- AlGaNP (P3m1, #156), V_{N}⁰ (next to 1 Al and 3 Ga), 36 atoms per supercell: LDA theoretical occupied-unoccupied gap 0.000 eV